Q: What does HISS give for LiLuNiPb (space group F-43m)?
A: The theoretical minimum vertical band gap is 0.973 eV and the hole effective mass (harmonic mean over directions) is 0.167 m_e.

Q: What does HSE06 hybrid DFT give for CaV2O6 (space group C2/m)?
A: The theoretical minimum vertical band gap is 4.634 eV.

Q: What does mTASK give for C8H26Al2N4 (space group P-1, #2)?
A: The theoretical minimum vertical band gap is 7.491 eV.

Task: estimate the HSE12 result for NaHg2GaO4 (space group I-42m, #121).
Answer: theoretical minimum vertical band gap 1.638 eV

Task: estimate the DFT (PBEsol) result for Pb4CdS3Se2 (space group R3m) (+1.5% biaxial strain in the (11-20) plane, other dimensions held).
Answer: theoretical minimum vertical band gap 0.441 eV

Q: What does HSE06 hybrid DFT give for Ge2Bi2S2Te3 (space group R3m, #160)?
A: The theoretical minimum vertical band gap is 1.020 eV.

Q: What does HISS give for Lu2NBi (space group P4/nmm, #129) (remark: doubtful: the k-points may have missed a band edge, or a crossing of bands)?
A: The theoretical minimum vertical band gap is 0.159 eV.

Q: What does r²SCAN+D3(BJ) give for LaLuAl2O6 (space group P-3m1)?
A: The theoretical minimum vertical band gap is 4.388 eV.